Relaxed structures from a DFT study of NH2 adsorbed on AlN(10-10), with one NH2 on each top Al and one H on each top N

They can include metastable forms and reference structures, such as a clean host or a free molecule. Learned potentials proposed many of the starting structures, and made any amorphous part.

A slab (Al48H38N61, net moment 1 μB), relaxed in r2SCAN+rVV10 with the first 72 atoms held:
147
Lattice="10.556 0 0 -4.6852 8.7729 0 0 0 31" pbc="T T F"
H 1.182 0.505 5
H 3.92 1.971 5
H 6.657 3.428 5
H -1.161 4.895 5
H 1.577 6.352 5
H 4.315 7.818 5
H 2.739 0.37 5.476
H 5.476 1.83 5.475
H 8.215 3.294 5.476
H 0.396 4.754 5.475
H 3.135 6.218 5.476
H 5.872 7.679 5.476
N 1.778 0.233 5.77
N 4.515 1.695 5.77
N 7.253 3.156 5.771
N -0.566 4.62 5.77
N 2.173 6.081 5.771
N 4.91 7.544 5.77
H 8.093 1.277 6.665
H 0.274 2.738 6.665
H 3.012 4.201 6.665
H 5.75 5.662 6.665
H -2.068 7.125 6.665
H 0.67 8.586 6.665
Al 1.391 0.721 7.49
Al 4.128 2.183 7.49
Al 6.866 3.645 7.49
Al -0.952 5.107 7.49
Al 1.786 6.569 7.49
Al 4.524 8.031 7.49
N 8.298 0.921 7.607
N 0.48 2.384 7.607
N 3.218 3.846 7.607
N 5.955 5.308 7.607
N -1.863 6.77 7.607
N 0.875 8.232 7.607
N 3.023 0.95 8.423
N 5.761 2.412 8.423
N -2.057 3.875 8.423
N 0.681 5.337 8.423
N 3.418 6.799 8.423
N -4.4 8.261 8.423
Al 6.633 0.752 8.457
Al 9.371 2.214 8.457
Al 1.553 3.676 8.457
Al 4.29 5.138 8.457
Al 7.028 6.6 8.457
Al -0.79 8.062 8.457
Al 0.003 0.001 10.213
N 6.924 0.212 10.232
Al 2.741 1.463 10.213
N -0.894 1.674 10.232
Al 5.479 2.925 10.213
N 1.843 3.136 10.232
Al -2.339 4.387 10.213
N 4.581 4.598 10.232
Al 0.398 5.849 10.213
N -3.237 6.06 10.232
Al 3.136 7.311 10.213
N -0.499 7.522 10.232
Al 5.278 0.001 11.131
N 1.648 0.213 11.116
Al 8.016 1.463 11.131
N 4.386 1.676 11.116
Al 0.198 2.925 11.131
N 7.124 3.138 11.116
Al 2.936 4.387 11.131
N -0.695 4.6 11.116
Al 5.673 5.849 11.131
N 2.043 6.062 11.116
Al -2.145 7.311 11.131
N 4.781 7.524 11.116
Al 1.37 0.733 12.906
N 8.294 0.945 12.92
Al 4.107 2.193 12.907
N 0.477 2.407 12.922
Al 6.845 3.655 12.906
N 3.213 3.866 12.922
Al -0.972 5.118 12.905
N 5.952 5.33 12.923
Al 1.764 6.579 12.905
N -1.865 6.793 12.92
Al 4.502 8.043 12.904
N 0.872 8.255 12.92
Al 6.648 0.734 13.822
N 3.016 0.945 13.81
Al -1.17 2.196 13.822
N 5.751 2.407 13.81
Al 1.569 3.654 13.828
N -2.066 3.871 13.806
Al 4.304 5.114 13.818
N 0.673 5.327 13.806
Al -3.508 6.582 13.815
N 3.413 6.788 13.802
Al -0.774 8.044 13.821
N -4.407 8.252 13.805
Al -0.012 0.035 15.576
N 6.929 0.22 15.608
Al 2.724 1.478 15.588
N -0.889 1.686 15.611
Al 5.471 2.935 15.591
N 1.856 3.14 15.626
Al 8.201 4.397 15.584
N 4.589 4.598 15.623
Al 0.383 5.872 15.58
N -3.23 6.064 15.619
Al 3.113 7.338 15.571
N -0.498 7.525 15.608
N 1.648 0.19 16.43
N 4.392 1.647 16.439
N 7.127 3.116 16.434
N -0.692 4.584 16.43
N 2.052 6.043 16.42
N 4.785 7.508 16.424
Al 8.034 1.449 16.549
Al 5.682 5.865 16.464
Al -2.122 7.309 16.55
Al 0.618 8.741 16.549
Al 0.216 2.91 16.556
Al 2.941 4.384 16.551
H 1.442 0.553 17.374
H 4.258 1.899 17.424
H 6.997 3.434 17.414
H -0.855 4.872 17.399
H 1.822 6.42 17.354
H 4.546 7.889 17.354
N 8.414 0.907 18.247
N 0.979 8.193 18.245
N 0.559 2.412 18.274
N -1.919 6.845 18.314
N 3.308 4.203 18.356
N 5.739 5.549 18.389
H 4.787 5.072 18.54
H 9.367 1.013 18.58
H -0.97 6.692 18.647
H 1.912 8.35 18.611
H 1.468 2.638 18.66
H 3.586 3.334 18.807
N 6.758 4.656 18.904
H 7.62 5.229 18.892
H 5.724 6.426 18.926
H 7.8 1.11 19.026
H -0.111 2.576 19.015
H 2.63 4.631 18.985
H -2.341 7.471 18.999
H 0.326 8.324 19.006
H 6.526 4.445 19.874

A slab (Al48H38N61, net moment 1 μB), relaxed in r2SCAN+rVV10 with the first 72 atoms held:
147
Lattice="10.556 0 0 -4.6852 8.7729 0 0 0 31" pbc="T T F"
H 1.182 0.505 5
H 3.92 1.971 5
H 6.657 3.428 5
H -1.161 4.895 5
H 1.577 6.352 5
H 4.315 7.818 5
H 2.739 0.37 5.476
H 5.476 1.83 5.475
H 8.215 3.294 5.476
H 0.396 4.754 5.475
H 3.135 6.218 5.476
H 5.872 7.679 5.476
N 1.778 0.233 5.77
N 4.515 1.695 5.77
N 7.253 3.156 5.771
N -0.566 4.62 5.77
N 2.173 6.081 5.771
N 4.91 7.544 5.77
H 8.093 1.277 6.665
H 0.274 2.738 6.665
H 3.012 4.201 6.665
H 5.75 5.662 6.665
H -2.068 7.125 6.665
H 0.67 8.586 6.665
Al 1.391 0.721 7.49
Al 4.128 2.183 7.49
Al 6.866 3.645 7.49
Al -0.952 5.107 7.49
Al 1.786 6.569 7.49
Al 4.524 8.031 7.49
N 8.298 0.921 7.607
N 0.48 2.384 7.607
N 3.218 3.846 7.607
N 5.955 5.308 7.607
N -1.863 6.77 7.607
N 0.875 8.232 7.607
N 3.023 0.95 8.423
N 5.761 2.412 8.423
N -2.057 3.875 8.423
N 0.681 5.337 8.423
N 3.418 6.799 8.423
N -4.4 8.261 8.423
Al 6.633 0.752 8.457
Al 9.371 2.214 8.457
Al 1.553 3.676 8.457
Al 4.29 5.138 8.457
Al 7.028 6.6 8.457
Al -0.79 8.062 8.457
Al 0.003 0.001 10.213
N 6.924 0.212 10.232
Al 2.741 1.463 10.213
N -0.894 1.674 10.232
Al 5.479 2.925 10.213
N 1.843 3.136 10.232
Al -2.339 4.387 10.213
N 4.581 4.598 10.232
Al 0.398 5.849 10.213
N -3.237 6.06 10.232
Al 3.136 7.311 10.213
N -0.499 7.522 10.232
Al 5.278 0.001 11.131
N 1.648 0.213 11.116
Al 8.016 1.463 11.131
N 4.386 1.676 11.116
Al 0.198 2.925 11.131
N 7.124 3.138 11.116
Al 2.936 4.387 11.131
N -0.695 4.6 11.116
Al 5.673 5.849 11.131
N 2.043 6.062 11.116
Al -2.145 7.311 11.131
N 4.781 7.524 11.116
Al 1.37 0.732 12.903
N 8.293 0.943 12.921
Al 4.111 2.195 12.906
N 0.475 2.407 12.918
Al 6.847 3.656 12.906
N 3.213 3.867 12.92
Al -0.971 5.118 12.909
N 5.95 5.329 12.92
Al 1.766 6.58 12.906
N -1.866 6.791 12.924
Al 4.502 8.042 12.906
N 0.871 8.254 12.921
Al 6.648 0.731 13.827
N 3.017 0.939 13.801
Al -1.171 2.195 13.821
N 5.76 2.408 13.804
Al 1.566 3.657 13.821
N -2.065 3.871 13.814
Al 4.303 5.118 13.823
N 0.673 5.333 13.812
Al 7.041 6.574 13.817
N 3.408 6.791 13.806
Al -0.77 8.041 13.817
N -4.402 8.251 13.801
Al 10.533 0.029 15.571
N 6.909 0.207 15.617
Al 2.731 1.503 15.569
N 9.657 1.678 15.604
Al 5.467 2.945 15.581
N 1.837 3.143 15.606
Al -2.348 4.397 15.594
N 4.59 4.603 15.611
Al 0.398 5.859 15.594
N -3.234 6.054 15.624
Al 3.121 7.334 15.584
N -0.494 7.513 15.623
N 1.652 0.209 16.407
N 4.394 1.662 16.404
N 7.136 3.111 16.444
N -0.685 4.583 16.447
N 2.063 6.036 16.441
N 4.793 7.507 16.41
Al 5.661 5.845 16.538
Al -2.147 7.328 16.458
Al 5.27 0.001 16.556
Al 8.034 1.418 16.554
Al 0.208 2.892 16.553
Al 2.958 4.348 16.555
H 4.17 2.07 17.332
H 4.574 7.933 17.332
H 1.546 0.438 17.404
H 6.999 3.362 17.426
H -0.795 4.831 17.442
H 1.919 6.309 17.42
N 8.331 0.782 18.227
N 3.282 3.719 18.23
N 0.352 2.552 18.319
N 5.937 5.62 18.349
N 0.559 8.435 18.348
N -2.188 6.999 18.384
H -3.096 6.453 18.517
H 2.465 3.376 18.726
H 7.595 0.359 18.774
H 8.956 1.302 18.831
H 0.665 1.719 18.797
H 6.11 4.73 18.806
H -1.428 6.408 18.773
H 0.799 7.564 18.814
H 3.865 4.228 18.878
H 5.499 0.417 18.979
H 0.124 3.256 19.013
H 5.296 6.127 18.953
H -1.368 8.627 19.118
N -2.316 8.227 19.153
H -2.49 7.955 20.119

A slab (Al48H38N61, net moment 1 μB), relaxed in r2SCAN+rVV10 with the first 72 atoms held:
147
Lattice="10.556 0 0 -4.6852 8.7729 0 0 0 31" pbc="T T F"
H 1.182 0.505 5
H 3.92 1.971 5
H 6.657 3.428 5
H -1.161 4.895 5
H 1.577 6.352 5
H 4.315 7.818 5
H 2.739 0.37 5.476
H 5.476 1.83 5.475
H 8.215 3.294 5.476
H 0.396 4.754 5.475
H 3.135 6.218 5.476
H 5.872 7.679 5.476
N 1.778 0.233 5.77
N 4.515 1.695 5.77
N 7.253 3.156 5.771
N -0.566 4.62 5.77
N 2.173 6.081 5.771
N 4.91 7.544 5.77
H 8.093 1.277 6.665
H 0.274 2.738 6.665
H 3.012 4.201 6.665
H 5.75 5.662 6.665
H -2.068 7.125 6.665
H 0.67 8.586 6.665
Al 1.391 0.721 7.49
Al 4.128 2.183 7.49
Al 6.866 3.645 7.49
Al -0.952 5.107 7.49
Al 1.786 6.569 7.49
Al 4.524 8.031 7.49
N 8.298 0.921 7.607
N 0.48 2.384 7.607
N 3.218 3.846 7.607
N 5.955 5.308 7.607
N -1.863 6.77 7.607
N 0.875 8.232 7.607
N 3.023 0.95 8.423
N 5.761 2.412 8.423
N -2.057 3.875 8.423
N 0.681 5.337 8.423
N 3.418 6.799 8.423
N -4.4 8.261 8.423
Al 6.633 0.752 8.457
Al 9.371 2.214 8.457
Al 1.553 3.676 8.457
Al 4.29 5.138 8.457
Al 7.028 6.6 8.457
Al -0.79 8.062 8.457
Al 0.003 0.001 10.213
N 6.924 0.212 10.232
Al 2.741 1.463 10.213
N -0.894 1.674 10.232
Al 5.479 2.925 10.213
N 1.843 3.136 10.232
Al -2.339 4.387 10.213
N 4.581 4.598 10.232
Al 0.398 5.849 10.213
N -3.237 6.06 10.232
Al 3.136 7.311 10.213
N -0.499 7.522 10.232
Al 5.278 0.001 11.131
N 1.648 0.213 11.116
Al 8.016 1.463 11.131
N 4.386 1.676 11.116
Al 0.198 2.925 11.131
N 7.124 3.138 11.116
Al 2.936 4.387 11.131
N -0.695 4.6 11.116
Al 5.673 5.849 11.131
N 2.043 6.062 11.116
Al -2.145 7.311 11.131
N 4.781 7.524 11.116
Al 1.371 0.733 12.906
N 8.294 0.945 12.92
Al 4.108 2.194 12.906
N 0.476 2.407 12.922
Al 6.846 3.655 12.906
N 3.213 3.867 12.922
Al -0.972 5.118 12.906
N 5.952 5.329 12.923
Al 1.764 6.579 12.905
N -1.867 6.792 12.921
Al 4.503 8.043 12.904
N 0.871 8.254 12.92
Al 6.648 0.733 13.821
N 3.017 0.945 13.808
Al -1.171 2.196 13.821
N 5.752 2.407 13.808
Al 1.569 3.655 13.828
N -2.066 3.871 13.809
Al 4.303 5.114 13.817
N 0.672 5.329 13.807
Al -3.51 6.58 13.818
N 3.414 6.79 13.802
Al -0.774 8.044 13.82
N -4.406 8.251 13.804
Al -0.012 0.032 15.574
N 6.926 0.219 15.608
Al 2.726 1.485 15.584
N -0.892 1.681 15.609
Al 5.473 2.935 15.588
N 1.853 3.14 15.623
Al 8.199 4.399 15.587
N 4.586 4.593 15.619
Al 0.39 5.874 15.583
N -3.238 6.063 15.625
Al 3.114 7.336 15.573
N -0.503 7.524 15.611
N 1.649 0.201 16.424
N 4.395 1.647 16.437
N 7.13 3.117 16.437
N -0.691 4.588 16.428
N 2.061 6.038 16.42
N 4.787 7.508 16.428
Al 8.033 1.447 16.547
Al 0.212 2.906 16.546
Al 5.662 5.851 16.475
Al -2.131 7.318 16.537
Al 0.617 8.738 16.549
Al 2.943 4.376 16.563
H 1.822 6.434 17.347
H 1.435 0.574 17.363
H 4.266 1.906 17.419
H 6.97 3.418 17.418
H -0.814 4.841 17.413
H 4.534 7.883 17.356
N 8.384 0.886 18.248
N 0.961 8.16 18.23
N 0.515 2.406 18.274
N 3.293 4.088 18.342
N 5.991 5.687 18.393
N -2.11 6.973 18.352
H 6.921 6.217 18.517
H 9.332 0.97 18.596
H 1.349 2.793 18.699
H 1.847 8.357 18.679
H 3.296 3.172 18.785
H -1.434 6.359 18.798
N 6.204 4.362 18.938
H 5.273 6.18 18.938
H 0.255 8.039 18.942
H 7.767 1.108 19.02
H -0.221 2.529 18.96
H 5.255 3.97 18.999
H 2.823 4.706 19.001
H -2.166 7.797 18.951
H 6.565 4.467 19.885

A slab (Al48H38N61, net moment 1 μB), relaxed in r2SCAN+rVV10 with the first 72 atoms held:
147
Lattice="10.556 0 0 -4.6852 8.7729 0 0 0 31" pbc="T T F"
H 1.182 0.505 5
H 3.92 1.971 5
H 6.657 3.428 5
H -1.161 4.895 5
H 1.577 6.352 5
H 4.315 7.818 5
H 2.739 0.37 5.476
H 5.476 1.83 5.475
H 8.215 3.294 5.476
H 0.396 4.754 5.475
H 3.135 6.218 5.476
H 5.872 7.679 5.476
N 1.778 0.233 5.77
N 4.515 1.695 5.77
N 7.253 3.156 5.771
N -0.566 4.62 5.77
N 2.173 6.081 5.771
N 4.91 7.544 5.77
H 8.093 1.277 6.665
H 0.274 2.738 6.665
H 3.012 4.201 6.665
H 5.75 5.662 6.665
H -2.068 7.125 6.665
H 0.67 8.586 6.665
Al 1.391 0.721 7.49
Al 4.128 2.183 7.49
Al 6.866 3.645 7.49
Al -0.952 5.107 7.49
Al 1.786 6.569 7.49
Al 4.524 8.031 7.49
N 8.298 0.921 7.607
N 0.48 2.384 7.607
N 3.218 3.846 7.607
N 5.955 5.308 7.607
N -1.863 6.77 7.607
N 0.875 8.232 7.607
N 3.023 0.95 8.423
N 5.761 2.412 8.423
N -2.057 3.875 8.423
N 0.681 5.337 8.423
N 3.418 6.799 8.423
N -4.4 8.261 8.423
Al 6.633 0.752 8.457
Al 9.371 2.214 8.457
Al 1.553 3.676 8.457
Al 4.29 5.138 8.457
Al 7.028 6.6 8.457
Al -0.79 8.062 8.457
Al 0.003 0.001 10.213
N 6.924 0.212 10.232
Al 2.741 1.463 10.213
N -0.894 1.674 10.232
Al 5.479 2.925 10.213
N 1.843 3.136 10.232
Al -2.339 4.387 10.213
N 4.581 4.598 10.232
Al 0.398 5.849 10.213
N -3.237 6.06 10.232
Al 3.136 7.311 10.213
N -0.499 7.522 10.232
Al 5.278 0.001 11.131
N 1.648 0.213 11.116
Al 8.016 1.463 11.131
N 4.386 1.676 11.116
Al 0.198 2.925 11.131
N 7.124 3.138 11.116
Al 2.936 4.387 11.131
N -0.695 4.6 11.116
Al 5.673 5.849 11.131
N 2.043 6.062 11.116
Al -2.145 7.311 11.131
N 4.781 7.524 11.116
Al 1.37 0.73 12.906
N 8.293 0.943 12.922
Al 4.109 2.194 12.906
N 0.477 2.405 12.923
Al 6.845 3.655 12.905
N 3.214 3.868 12.921
Al -0.973 5.119 12.904
N 5.952 5.33 12.92
Al 1.766 6.582 12.906
N -1.867 6.793 12.92
Al 4.503 8.042 12.906
N 0.872 8.256 12.922
Al 6.649 0.731 13.828
N 3.015 0.947 13.809
Al 9.384 2.19 13.817
N 5.753 2.404 13.807
Al 1.571 3.655 13.818
N -2.062 3.865 13.802
Al 4.306 5.119 13.82
N 0.674 5.327 13.804
Al -3.513 6.581 13.821
N 3.412 6.794 13.808
Al -0.776 8.045 13.822
N -4.409 8.255 13.809
Al -0.003 0.011 15.589
N 6.934 0.216 15.623
Al 2.724 1.475 15.587
N -0.889 1.669 15.619
Al 5.471 2.949 15.583
N 1.843 3.139 15.625
Al 8.194 4.412 15.573
N 4.578 4.6 15.611
Al 0.383 5.881 15.574
N -3.235 6.067 15.608
Al 3.122 7.333 15.584
N -0.497 7.53 15.609
N 1.655 0.192 16.437
N 4.389 1.664 16.429
N 7.141 3.114 16.42
N -0.688 4.583 16.427
N 2.045 6.05 16.424
N 4.79 7.496 16.437
Al 0.187 2.927 16.474
Al 2.95 4.394 16.537
Al 5.697 5.814 16.55
Al -2.128 7.295 16.548
Al 0.609 8.755 16.546
Al 8.024 1.452 16.563
H 6.903 3.509 17.347
H 1.495 0.494 17.417
H 4.266 1.918 17.413
H -0.941 4.96 17.354
H 1.83 6.422 17.363
H 4.66 7.756 17.419
N 6.039 5.236 18.232
N -1.775 6.732 18.247
N 8.374 1.165 18.343
N 0.91 8.254 18.274
N 0.516 2.765 18.392
N 2.971 4.052 18.352
H 1.444 3.298 18.518
H -0.828 6.824 18.598
H 6.926 5.425 18.68
H 1.749 8.632 18.699
H 8.388 0.249 18.783
H 3.648 3.439 18.799
N 0.733 1.44 18.937
H -0.204 3.255 18.938
H 2.914 4.876 18.95
H 5.333 5.113 18.943
H -0.214 1.048 19.005
H 7.894 1.776 19.002
H -2.396 6.944 19.018
H 0.176 8.384 18.962
H 1.098 1.548 19.883

A slab (Al48H38N61, net moment 1 μB), relaxed in r2SCAN+rVV10 with the first 72 atoms held:
147
Lattice="10.556 0 0 -4.6852 8.7729 0 0 0 31" pbc="T T F"
H 1.182 0.505 5
H 3.92 1.971 5
H 6.657 3.428 5
H -1.161 4.895 5
H 1.577 6.352 5
H 4.315 7.818 5
H 2.739 0.37 5.476
H 5.476 1.83 5.475
H 8.215 3.294 5.476
H 0.396 4.754 5.475
H 3.135 6.218 5.476
H 5.872 7.679 5.476
N 1.778 0.233 5.77
N 4.515 1.695 5.77
N 7.253 3.156 5.771
N -0.566 4.62 5.77
N 2.173 6.081 5.771
N 4.91 7.544 5.77
H 8.093 1.277 6.665
H 0.274 2.738 6.665
H 3.012 4.201 6.665
H 5.75 5.662 6.665
H -2.068 7.125 6.665
H 0.67 8.586 6.665
Al 1.391 0.721 7.49
Al 4.128 2.183 7.49
Al 6.866 3.645 7.49
Al -0.952 5.107 7.49
Al 1.786 6.569 7.49
Al 4.524 8.031 7.49
N 8.298 0.921 7.607
N 0.48 2.384 7.607
N 3.218 3.846 7.607
N 5.955 5.308 7.607
N -1.863 6.77 7.607
N 0.875 8.232 7.607
N 3.023 0.95 8.423
N 5.761 2.412 8.423
N -2.057 3.875 8.423
N 0.681 5.337 8.423
N 3.418 6.799 8.423
N -4.4 8.261 8.423
Al 6.633 0.752 8.457
Al 9.371 2.214 8.457
Al 1.553 3.676 8.457
Al 4.29 5.138 8.457
Al 7.028 6.6 8.457
Al -0.79 8.062 8.457
Al 0.003 0.001 10.213
N 6.924 0.212 10.232
Al 2.741 1.463 10.213
N -0.894 1.674 10.232
Al 5.479 2.925 10.213
N 1.843 3.136 10.232
Al -2.339 4.387 10.213
N 4.581 4.598 10.232
Al 0.398 5.849 10.213
N -3.237 6.06 10.232
Al 3.136 7.311 10.213
N -0.499 7.522 10.232
Al 5.278 0.001 11.131
N 1.648 0.213 11.116
Al 8.016 1.463 11.131
N 4.386 1.676 11.116
Al 0.198 2.925 11.131
N 7.124 3.138 11.116
Al 2.936 4.387 11.131
N -0.695 4.6 11.116
Al 5.673 5.849 11.131
N 2.043 6.062 11.116
Al -2.145 7.311 11.131
N 4.781 7.524 11.116
Al 1.368 0.731 12.905
N 8.296 0.944 12.92
Al 4.107 2.194 12.905
N 0.476 2.406 12.919
Al 6.846 3.656 12.905
N 3.214 3.869 12.919
Al -0.973 5.119 12.907
N 5.953 5.331 12.918
Al 1.764 6.58 12.907
N -1.866 6.793 12.921
Al 4.501 8.041 12.907
N 0.872 8.255 12.92
Al 6.652 0.73 13.821
N 3.016 0.94 13.8
Al -1.168 2.194 13.823
N 5.755 2.402 13.801
Al 1.567 3.658 13.82
N -2.065 3.867 13.805
Al 4.307 5.121 13.818
N 0.672 5.332 13.809
Al -3.511 6.58 13.823
N 3.408 6.793 13.81
Al -0.772 8.041 13.823
N 6.147 8.253 13.805
Al 10.539 0.022 15.579
N 6.93 0.216 15.615
Al 2.717 1.486 15.57
N -0.89 1.681 15.613
Al 5.465 2.948 15.572
N 1.847 3.143 15.605
Al 8.201 4.405 15.581
N 4.596 4.606 15.601
Al 0.388 5.868 15.591
N -3.228 6.066 15.613
Al 3.117 7.326 15.592
N -0.489 7.53 15.618
N 1.649 0.196 16.419
N 4.383 1.661 16.417
N 7.127 3.112 16.428
N -0.692 4.579 16.434
N 2.051 6.035 16.442
N 4.787 7.5 16.433
Al 5.293 0.002 16.53
Al 8.036 1.45 16.547
Al 0.219 2.913 16.549
Al 2.965 4.366 16.533
Al 5.694 5.834 16.544
Al -2.132 7.306 16.538
H 1.446 0.558 17.361
H 4.166 2.012 17.358
H 6.914 3.479 17.365
H -0.891 4.939 17.375
H 1.872 6.274 17.429
H 4.583 7.848 17.377
N 3.336 3.85 18.249
N 8.414 0.951 18.269
N 0.606 2.411 18.264
N 6.089 5.331 18.258
N -1.755 6.853 18.276
N 0.938 8.405 18.305
H 4.307 3.934 18.531
H 9.379 1.074 18.56
H 1.555 2.629 18.561
H 7.039 5.489 18.577
H -0.838 7.184 18.564
H 1.914 8.413 18.58
H 5.096 0.102 19.031
H 7.829 1.257 19.035
H -0.008 2.674 19.024
H 2.779 4.316 18.96
H 5.466 5.541 19.026
H -2.408 7.124 19.002
H 0.256 5.811 19.527
N 1.267 5.974 19.481
H 1.448 6.582 20.284
